DFT results

HfZr₂TiN₄(110) (P4mm, #99), thickness t = 6.7 Å | DFT (PBEsol) (remark: doubtful) | electronic DOS in a window of about ±0.2 eV centered on the Fermi energy 0.385 states/eV per atom
AgCu₄F₈ (C2/m, #12), neutral v_F (site 1 of 3), 26 atoms per supercell | DFT (PBEsol) (remark: doubtful: the average over energy may be far from the value at the Fermi level itself, and can even change the other way) | electronic DOS in a window of about ±0.4 eV centered on the Fermi energy 0.393 states/eV per atom | spin polarisation of the electronic states near the Fermi level -81.98 %